Computed values

We ran r²SCAN+rVV10 with HSE06 band edges on Cr on Ge's site in alpha-GeTe (R3m) (remark: this method missed its lab check on levels) and found that its ZPL position for hole capture by a center of charge -1 is 0.47 eV, its lattice relaxation energy for hole capture by the -1 charge state is 0.06 eV and its PL FWHM (300 K, hole capture, initial charge -1) is 0.14 eV.

We ran HSE06 on Y on Pb's site in tetragonal PbTiO3 (P4mm) (remark: this method missed its lab check on levels) and found that its ZPL position for hole capture by a center of charge 0 is 2.84 eV, its lattice relaxation energy for hole capture by the 0 charge state is 0.86 eV, its ⟨ħω⟩ (h⁺ capture, initial q = 0) is 79 meV, its lower limit on the Huang–Rhys factor for hole capture by a center of charge 0 is 10.9, its classical activation energy for non-radiative capture of a hole by the defect with charge 0 is 1.13 eV and its free-to-bound emission peak (radiative hole capture, initial q = 0) is 1.97 eV.

We ran DD-RSH-CAM on interstitial Mo in diamond-cubic Ge (Fd-3m) (remark: an unsure finite-size correction; a lower state may be missing; this method missed its lab check on levels) and found that its zero-phonon line for electron capture in charge state +1 is 0.40 eV, its relaxation energy E_rel (electron capture, initial charge +1) is 0.08 eV, its average vibrational quantum for electron capture by a centre of charge +1 is 21 meV, its lower bound on the Huang–Rhys factor S for electron capture in charge state +1 is 3.9, its classical electron capture barrier for charge state +1 is 0.31 eV and its photoluminescence peak energy for radiative recombination of a conduction-band electron with the defect in charge state +1 is 0.32 eV.

We ran r²SCAN with HSE06 band edges on a substitutional chlorine impurity at the fluorine site (ClF) in tetragonal magnesium fluoride and found that its zero-phonon line for electron capture in charge state +1 is 7.83 eV, its relaxation energy E_rel (electron capture, initial charge +1) is 1.51 eV, its average vibrational quantum for electron capture by a centre of charge +1 is 58 meV, its lower bound on the Huang–Rhys factor S for electron capture in charge state +1 is 26.1, its classical electron capture barrier for charge state +1 is 6.59 eV and its full width at half maximum of the emission band at 300 K for electron capture at charge +1 is 0.78 eV.